DFT results

[GGA-PBEsol] α-cristobalite SiO₂(101) with a single-silanol density of 4.9 nm⁻², band of the bend of OH bonded to Si (mixed with the Si-O stretch of OH bonded to Si; the higher in wavenumber of 2 such; one mode per cell) at the reacting site before the step O-HfCl3* + NH3 → O-HfCl2(NH2)* + HCl (earlier: HfCl4 binds at O-H and loses Cl as HCl), 1.6 nm² cell (remark: not checked against measurements): I_IR per cell (E ⊥ surface) = 57 km/mol